Calculated properties

r2SCAN gives Ti₂Pd₂Sn (R-3m) an atomic volume of 16.6 A^3/atom.